| crystal | symmetry | system | functional | result |
|---|---|---|---|---|
| Pt4Ag | R-3m | - | r²SCAN | mean atomic volume 15.6 Å³ per atom |
| Mn2FeGe3 | Cmmm | - | r²SCAN | density 7.14 g cm⁻³; decomposition energy ΔE_d (compound minus competing phases) 54 meV atom⁻¹; cohesive energy 3.87 eV per atom; total density of states (TDOS) at E_F 0.38 per eV per atom |
| Ta4NbW4 | I4/mmm | - | r²SCAN | density 16.93 g cm⁻³; decomposition energy ΔE_d (compound minus competing phases) 37 meV atom⁻¹; cohesive energy 7.85 eV per atom; total density of states (TDOS) at E_F 0.83 per eV per atom |
| LiIrGa2(331) surface | Fm-3m | - | r²SCAN | workfunction 4.06 eV |
| ThRu2B2(101) surface | Fddd | - | r²SCAN | surface energy σ 2.11 J/m^2 |
| tetragonal BaWO4 | - | - | HSE06+D3 | calculated energy gap 6.41 eV |
| Hg3ZnTe4 | I-42m | - | HSEsol | mean atomic volume 32.3 Å³ per atom |
| LiMg14AlO16 | P4/mmm | elements: metals | r²SCAN | formation energy E_f of the most favorable swap defect between two different elements 0.38 eV |
| La3Cu4Si4 | Immm | - | r²SCAN | enthalpy of formation -0.56 eV per atom |
| MoTeSe | P-3m1 | - | r2SCAN+D4 | enthalpy of formation -0.51 eV per atom |
| Sc2Ni15Cu2 | R-3m | - | r²SCAN | average formation energy E_f for a vacancy set 1.40 eV |
| Co3CuGa4 | Pmmm | - | r²SCAN | maximum local magnetic moment 1.04 μ_B; magnetization 0.32 T; abs(P(E_F)) 20 %; lowest energy among non-FM spin configurations, referenced to FM 16 meV per magnetic atom |
| KCuTe | P4/nmm | - | r2SCAN+rVV10 | enthalpy of formation -0.62 eV per atom |
| Mg3TeSe2 | Cc | neutral tellurium-site vacancy, Te-rich conditions | r2SCAN+rVV10 | E_f 3.86 eV |
| Mn3FeAl4 | P4/mmm | (104) surface | RPBE | adsorption energy of intact N2 (RPBE) -0.25 eV |
| Na2NbI6(10-14) surface | R-3 | - | r2SCAN+rVV10 | surface energy σ 0.18 J/m^2 |